DFT results

At the strained cells' stresses (r2SCAN+rVV10) level, Bi2OS2 in #129 (temperature: 300, carriers: holes, doping: 19) shows a longitudinal elastic modulus (AMSET input) of 113 GPa.
According to strained cells' stresses (r2SCAN+rVV10), SnSi2Te6 in C2/c (temperature: 600, bands: hse06, carriers: holes, doping: 19) has a longitudinal elastic modulus (AMSET input) of 36 GPa.
According to strained cells' stresses (r2SCAN), α-ZnP2 in P43212 has a longitudinal elastic modulus (AMSET input) of 141 GPa.
At the strained cells' stresses (r2SCAN) level, Ba3Sc2O6 in I4/mmm shows a longitudinal elastic modulus (AMSET input) of 167 GPa.
At the strained cells' stresses (r2SCAN+rVV10) level, MgHgCd2Te4 in I-42m shows a longitudinal elastic modulus (AMSET input) of 59 GPa.
According to strained cells' stresses (r2SCAN+rVV10), PbBiVO5 in #2 has a longitudinal elastic modulus (AMSET input) of 77 GPa.
At the strained cells' stresses (r2SCAN+rVV10) level, Sb2TeS2 in #12 shows a longitudinal elastic modulus (AMSET input) of 40 GPa.
According to DFT (r2SCAN), wurtzite-stannite copper cadmium germanium sulfide (temperature: 300, carriers: holes, doping: 19) has a longitudinal elastic modulus (AMSET input) of 112 GPa.
According to strained cells' stresses (r2SCAN+rVV10), NaBeSb in #194 has a longitudinal elastic modulus (AMSET input) of 76 GPa.
According to strained cells' stresses (r2SCAN), Al4C2SeS in #82 has a longitudinal elastic modulus (AMSET input) of 210 GPa.
According to DFT (r2SCAN), Lu6UO12 in #148 (temperature: 900, carriers: electrons, doping: 19) has a longitudinal elastic modulus (AMSET input) of 239 GPa.
At the strained cells' stresses (r2SCAN) level, BaLaCuS3 in #62 shows a longitudinal elastic modulus (AMSET input) of 112 GPa.